DFT results

amorphous SiO2 functionalized with Si-CH3 at 4.1 groups per nm², etch step (*O)3Si(CH3) + HF(g) + HF(g) → (*O)3SiF + CH4(g) + HF(g) (HF replacing CH3, with a second HF as the proton's relay), at the Si atom initially coordinated to three O at 1.61, 1.64 and 1.66 Å and one C at 1.84 Å, breaking the 1.84 Å bond, 1.45 nm² supercell
functional: transition-state theory on rev-vdW-DF2//r2SCAN+rVV10
remark: r2SCAN+rVV10 missed its lab check on barriers; a higher saddle may lie on the way; may include the release of crowding strain; one patch of a glass that a learned potential made; one site of one small amorphous model
decadic logarithm of the barrier-crossing rate constant in s⁻¹ from the adsorbed state at 25 °C: -26.7
decadic logarithm of the barrier-crossing rate constant in s⁻¹ from the adsorbed state at 250 °C: -10.4
decadic logarithm of the barrier-crossing rate constant in s⁻¹ from the adsorbed state at 600 °C: -1.9

otherwise H-covered Si(001)-2×1, reaction SiH3* + H* → SiH2* + H2(g) (elimination from an adsorbed fragment; the group's H leaves with the other site's H) at the two atoms of one dimer (Si-SiH3 and Si-H), 2.36 nm² cell
functional: transition-state theory on rev-vdW-DF2//r2SCAN+rVV10
remark: not checked against measurements
log10 of the rate constant in s⁻¹ at 400 °C: -4.5
log10 of the rate constant in s⁻¹ at 600 °C: 0.0
log10 of the rate constant in s⁻¹ at 800 °C: 2.7
log10 of the rate constant in s⁻¹ at 1000 °C: 4.7

H-passivated Si(001)-(2×1), reaction BCl3(g) + H* → BCl2* + HCl(g) (exchange with a surface group; the two bonds swap partners) at a surface Ge atom next to Si, 2.36 nm² simulation cell
functional: transition-state theory on ωB97M-V//r2SCAN+rVV10
remark: not checked against measurements
log k (base 10, s⁻¹) referenced to the adsorbed state, T = 800 °C: 4.9

otherwise clean Si(001)-2×1 in which one Ga atom replaces the first atom's dimer partner, reaction H* + H* → H2(g) (recombinative desorption) at neighbouring atoms of two dimers in one row (Si-H and Si-H), 2.36 nm² simulation cell
functional: transition-state theory on RPBE//r2SCAN+rVV10
remark: r2SCAN+rVV10 missed its lab check on barriers; a bare dimer is flat rather than buckled in some state
log10 of the rate constant in s⁻¹ at 400 °C: -0.9
log10 of the rate constant in s⁻¹ at 600 °C: 2.6
log10 of the rate constant in s⁻¹ at 800 °C: 4.8
log10 of the rate constant in s⁻¹ at 1000 °C: 6.2

NH2/NH-terminated β-Si3N4(0001) (6.0 NH2 nm⁻², 6.0 NH nm⁻²), reaction N-H* + N-Hf(NH2)3* → (N)2Hf(NH2)2* + NH3 (condensation; following N-H* + HfCl4 → N-HfCl3* + HCl and then N-HfCl3* + NH3 → N-HfCl2(NH2)* + HCl and then N-HfCl2(NH2)* + NH3 → N-HfCl(NH2)2* + HCl and then N-HfCl(NH2)2* + NH3 → N-Hf(NH2)3* + HCl; the grafted Hf is bonded to one N and two NH2 of the surface), 1.50 nm² simulation cell
functional: transition-state theory on rev-vdW-DF2//r2SCAN+rVV10
remark: not checked against measurements
log10 of the rate constant in s⁻¹ at 100 °C: 10.7
log10 of the rate constant in s⁻¹ at 200 °C: 11.1
log10 of the rate constant in s⁻¹ at 300 °C: 11.4
log10 of the rate constant in s⁻¹ at 400 °C: 11.7

clean m-HfO2(001), etch step PF3(g) → F (on 2 Hf) + PF2 (on 1 Hf and 1 O) (PF3 breaking its P-F bond), in-plane supercell area: 1.06 nm2
functional: transition-state theory on HSE06-D3(BJ)//r2SCAN+rVV10
remark: not checked against measurements; the surface is metastable, as it has a lower form
common logarithm of the elementary-step rate constant in s⁻¹ at 25 °C, referenced to the adsorbed state: 11.4
common logarithm of the elementary-step rate constant in s⁻¹ at 250 °C, referenced to the adsorbed state: 11.7
common logarithm of the elementary-step rate constant in s⁻¹ at 600 °C, referenced to the adsorbed state: 11.9

4H-SiC(0001), with one OH on each top Si atom, etch step (*C)3Si(OH) + HF(g) + HF(g) → (*C)3SiF + HF(g) + H2O(g) (HF replacing OH, with a second HF as the proton's relay), in-plane supercell area: 0.98 nm2
functional: transition-state theory on RPBE//r2SCAN+rVV10
remark: r2SCAN+rVV10 missed its lab check on barriers; on the hexagonally stacked one of this polytype's two terraces
common logarithm of the elementary-step rate constant in s⁻¹ at 25 °C, referenced to the adsorbed state: -27.1
common logarithm of the elementary-step rate constant in s⁻¹ at 250 °C, referenced to the adsorbed state: -10.6
common logarithm of the elementary-step rate constant in s⁻¹ at 600 °C, referenced to the adsorbed state: -2.0

otherwise clean Si(001)-2×1, with one Sb atom just under the site, reaction H* + H* → H2(g) (recombinative desorption) at the two atoms of one dimer (Si-H and Si-H), 2.36 nm² cell
functional: transition-state theory on HSE06-D3(BJ)//r2SCAN+rVV10
remark: r2SCAN+rVV10 missed its lab check on barriers; a lower path may exist
log10 of the rate constant in s⁻¹ at 400 °C: -5.3
log10 of the rate constant in s⁻¹ at 600 °C: -1.0
log10 of the rate constant in s⁻¹ at 800 °C: 1.7
log10 of the rate constant in s⁻¹ at 1000 °C: 3.6

otherwise H-covered Ge(001)-2×1, reaction SiH2CH3* → SiH* + CH4(g) (elimination from an adsorbed fragment; the group's CH3 leaves with one of its own H atoms) at the two atoms of one dimer (Ge-SiH2CH3 and Ge-H), 2.56 nm² cell
functional: transition-state theory on ωB97M-V//r2SCAN+rVV10 with a CCSD(T) cluster correction
remark: not checked against measurements
lg(k/s⁻¹), path start → TS, at 300 °C: -12.2
lg(k/s⁻¹), path start → TS, at 400 °C: -8.4
lg(k/s⁻¹), path start → TS, at 500 °C: -5.6

Si(001)-2x1:H containing one P atom in the subsurface position right below the reaction site, reaction Si2H6(g) + H* → SiH3* + SiH4(g) (exchange with a surface group; the molecule's Si atom gives one of its own H atoms to the leaving group, and takes the surface's) at a surface Si atom, 2.36 nm² simulation cell
functional: transition-state theory on rev-vdW-DF2//r2SCAN+rVV10
remark: not checked against measurements
log k (base 10, s⁻¹) referenced to the adsorbed state, T = 800 °C: 4.6

otherwise H-covered Si(001)-2×1, reaction Cl* + H* → HCl(g) (recombinative desorption) at the two atoms of one dimer (Si-Cl and Sn-H), 2.36 nm² cell
functional: transition-state theory on HSE06-D3(BJ)//r2SCAN+rVV10
remark: r2SCAN+rVV10 missed its lab check on barriers; the products lie above the transition state
log10 of the rate constant in s⁻¹ at 400 °C: -1.7
log10 of the rate constant in s⁻¹ at 600 °C: 1.7
log10 of the rate constant in s⁻¹ at 800 °C: 3.8
log10 of the rate constant in s⁻¹ at 1000 °C: 5.3